DFT results

Within r2SCAN, the InW/a-HfO2 interface (remark: a learned potential made the glass; this method failed a lab check: effective work function on HfO₂) is found to have an eWF of 3.996 eV.

Within r2SCAN, the crystalline Mo3WC4/a-Al2O3 interface, with 2 O/nm² at the interface (remark: a learned potential made the glass; this method failed its lab check) is found to have an eWF of 4.965 eV.

the largely disordered Lu3Nb/a-HfO2 interface, with 7 O/nm² at the interface was studied in r2SCAN (remark: a learned potential made the glass; this method failed its lab check), where its eWF equals 3.364 eV.

crystalline NbTaN2 on amorphous ZrO2 was studied in r2SCAN (remark: a learned potential made the glass; this method failed its lab check), where its eWF equals 4.644 eV.

Ta3Ir on amorphous HfO2 was studied in r2SCAN (remark: a learned potential made the glass; this method failed a lab check: effective work function on HfO₂), where its eWF equals 3.765 eV.

the Mn3Co/a-Al2O3 interface was studied in r2SCAN (remark: a learned potential made the glass; this method failed a lab check: effective work function on HfO₂), where its eWF equals 4.335 eV.

the largely disordered PtY/a-ZrO2 interface, with 2 O/nm² at the interface was studied in r2SCAN (remark: a learned potential made the glass; this method failed its lab check), where its eWF equals 3.502 eV.

Within r2SCAN, the Ti3Tl/a-SiO2 interface (remark: a learned potential made the glass) is found to have an eWF of 4.117 eV, a workfunction of the detached gate metal of 3.894 eV and an unrelaxed Wad of 1.085 J m-2.

largely disordered BeRe on amorphous Al2O3 was studied in r2SCAN (remark: a learned potential made the glass; this method failed its lab check), where its eWF equals 4.196 eV.

crystalline YZrN2 on amorphous ZrO2 with 7 O/nm² between them was studied in r2SCAN (remark: a learned potential made the glass; this method failed its lab check), where its eWF equals 3.560 eV.

the crystalline Ta3V/a-HfO2 interface, with 4.5 O/nm² at the interface was studied in r2SCAN (remark: a learned potential made the glass; this method failed its lab check), where its eWF equals 3.939 eV.

the crystalline MgTa/a-Al2O3 interface was studied in r2SCAN (remark: a learned potential made the glass; this method failed its lab check), where its eWF equals 3.623 eV.

Within r2SCAN, the PbZr/a-HfSiO4 interface (remark: a learned potential made the glass; this method failed a lab check: effective work function on HfO₂) is found to have an eWF of 4.039 eV.

Within r2SCAN, the tungsten/a-ZrO2 interface (remark: a learned potential made the glass; this method failed a lab check: effective work function on HfO₂) is found to have an eWF of 4.051 eV.

the crystalline AlNb/a-Al2O3 interface, with 4.5 O/nm² at the interface was studied in r2SCAN (remark: a learned potential made the glass; this method failed its lab check), where its eWF equals 3.911 eV.

largely disordered IrTi on amorphous HfO2 with 2 O/nm² between them was studied in r2SCAN (remark: a learned potential made the glass; this method failed its lab check), where its eWF equals 4.207 eV.